Computed values

Task: estimate the r²SCAN result for AlRh7 (space group Fm-3m).
Answer: EFG Vzz (Al) 0.00 ×10²¹ V/m²

Q: What does r²SCAN give for Sn2RhMg3 (space group Immm)?
A: The EFG Vzz (Rh) is -1.01 ×10²¹ V/m², the EFG asymmetry (Rh) is 0.61, the EFG Vzz (Sn) is -4.37 ×10²¹ V/m² and the EFG asymmetry (Sn) is 0.80.

Task: estimate the r²SCAN result for Ni6Sc12Ge (space group Im-3).
Answer: EFG Vzz (Sc) -2.13 ×10²¹ V/m², EFG asymmetry (Sc) 0.30, modulus of the scandium nuclear quadrupole coupling e²Qq/h 11.3 MHz, highest zero-field quadrupole resonance frequency of the Sc nuclei 2.41 MHz, EFG Vzz (Ni) -8.44 ×10²¹ V/m² and EFG asymmetry (Ni) 0.81

Task: estimate the r2SCAN+U result for Zn2V3O8 (space group C2/m).
Answer: EFG Vzz (Zn) 2.28 ×10²¹ V/m², EFG asymmetry (Zn) 0.43, modulus of the zinc nuclear quadrupole coupling e²Qq/h 6.72 MHz and highest zero-field quadrupole resonance frequency of the Zn nuclei 1.95 MHz